Calculated properties

crystal & case & theory & remark & C_Q(¹⁷O) [MHz] \\
\hline
a-InGaZnO4 cooled at a rate of 270 × 10¹² K/s & O atom (bonded to 1 In, 1 Ga and 2 Zn at 1.93 to 2.19 Å), sample 6, generated by quenching, no defect introduced & LAK on r²SCAN geometries & such values missed their lab check; a learned potential made the glass & -2.74 \\